Calculated properties

| Formula | Symmetry | System | Theory | Remark | Result |
|---|---|---|---|---|---|
| non-crystalline InGaZnO4 formed by cooling at 3 kelvin per picosecond | - | In atom (bonded to 6 O at 2.10 to 2.51 Å), melt-quench model no. 3, without defects | r2SCAN with semicore states | such values missed their lab check, which had only other elements; a learned potential made the glass | quadrupole coupling constant C_Q of ¹¹⁵In -287 MHz |
| Ni substituting for Al at the coincidence interface of NiAl(110) with two sheets of graphene | - | substituting on the most compressed Al site, one antisite atom per 1.04 nm², matched at 9:20 surface cells, rotated by 30°, graphene strained by 0.8% and -1.2% | r2SCAN+rVV10 | not checked against measurements; an idealized interface, with no sites tried inside the graphene | segregation energy relative to a substitutional site in bulk NiAl (negative = favorable segregation) 0.06 eV |
| HfSiO4 | I41/amd | Si on Hf's site, in its lowest form at each charge | HSE06 | the supercell may bias an open shell's anisotropy; not checked against measurements | dΔE_f/dε for (001) in-plane biaxial strain (positive in tension), q = -1, εF = 0 at the VBM -23 meV/%; minimum ∂E_form/∂ε over orientations, uniaxial tension along [100] with lateral relaxation, charge state -1, Fermi level at Ev -36 meV/%; strain coefficient of the formation energy (tension positive) for uniaxial loading along [100] with free lateral relaxation, most positive over orientations, charge -1, Fermi level at EV 14 meV/% |
| SiOCH model surface of methylated a-SiO2 (2.8 Si-CH3/nm², 1.4 OH/nm²) | - | reaction O-H* + Ru(PhEt)(Et-chd) → O-Ru(PhEt)(Et-chd·H)* (Ru(PhEt)(Et-chd) = (1-ethyl-1,4-cyclohexadiene)(ethylbenzene)ruthenium), lateral cell area: 1.45 nm² | optB88-vdW//r2SCAN+rVV10 | r2SCAN+rVV10 missed its lab check on barriers; a lower path may exist; one patch of a glass that a learned potential made; the slab may have a lower form | ETS − EIS, with the adsorbed state as initial state (IS) 1.26 eV; ETS − E(separated reactants) 0.12 eV |
| clean, 2×1-reconstructed (001) face of silicon | - | band of the Si-H stretch of SiH2 bonded to C and Si (2 modes per cell) at the reacting site after the step SiH3CH3(g) → SiH2CH3* + H* (at the two atoms of one dimer (bare Si and bare Si)), lateral cell size 2.4 nm² | PBEsol | the product may have lower forms | ⟨d⟩ of the stretching bonds 1.503 angstrom |
| NiCp2 adsorbed on Ru(0001), with a quarter layer of O in hcp hollows (2×2) | - | non-dissociative adsorption, θ = 0.99 nm⁻² | r2SCAN+rVV10 | not checked against measurements; partly dissociated, with a bond stretched by over 18% | E_slab+ads − E_slab − E_ads,free -1.54 eV |
| lone Zn atom on a substrate-free pristine GaSe single layer | - | - | r2SCAN+rVV10 | this method missed its lab check | binding energy at the most stable site, relative to the free atom (positive = bound) 0.13 eV; saddle-point energy for permeation relative to the free atom 1.93 eV; E_f at the lowest-energy site (μ_Zn = bulk Zn) 1.56 eV; energy relative to bulk Zn at the transition state for passing through 3.62 eV |
| monoclinic HfO2 | P21/c | C on O's site next to Ti on Hf's site, charge +4, at a 3-fold site of O, C1 symmetry, local vibrational mode: the highest of 3, mainly a stretch of O-C | r2SCAN | its lab check passed, but had no case like this | harmonic vibrational frequency 1346 cm^-1; vibrational frequency in the harmonic approximation with the defect's C labelled as ¹³C rather than ¹²C 1313 cm^-1; harmonic vibrational frequency with ¹⁸O substituted for ¹⁶O at an O site 1.29 Å from the defect C atom 1319 cm^-1 |
| Mo(110)/m-Hf0.5Zr0.5O2(001) (P21/c)/Mo(110) capacitor under short-circuit boundary conditions | - | 8 cation planes thick, ordered alloy, clamped to the polar phase's lattice, twofold axis a along the polar phase's long axis, bcc Mo strained to fit the film, abrupt single-domain model | PBEsol on r2SCAN+rVV10 geometries | the same calculation in HSE06 missed its lab check | mean electron SBH of the two contacts 0.84 eV; valence band offset to the electrode Fermi level, averaged over both interfaces 2.95 eV |
| single N2 molecule in an interstitial position in amorphous Ga2O3 | - | defect charge 0, in molecular form as N2, without metal–nitrogen bonding | r2SCAN | a learned potential made the glass | length of the N-N bond 1.093 angstrom; highest harmonic LVM wavenumber of the defect in a rigid host 2401 cm^-1; average partial charge of that nitrogen from Bader analysis -0.04 e |
| self-diffusion along a grain boundary in fcc Ag (Σ9 symmetric tilt, plane (221), axis [1-10]) | - | - | RPBE | the same calculation in r2SCAN missed its lab check | activation energy Q for diffusion parallel to [1-10], incl. any defect formation 0.58 eV; activation energy Q for diffusion parallel to [11-4], incl. any defect formation 0.58 eV |
| 3C-gallium phosphide | - | germanium-for-phosphorus substitution, -1 charge state, excluding phonon scattering by free carriers | HSE06 (partly with r2SCAN force constants) + T-matrix and Boltzmann transport | the same calculation in r2SCAN missed its lab check on dopants that give free carriers; the defect's scattering is probably a little low | defect concentration for a 10% reduction in lattice thermal conductivity at 300 K 8.6e+18 cm⁻³; defect concentration for a 50% reduction in lattice thermal conductivity at 300 K 1.5e+20 cm⁻³ |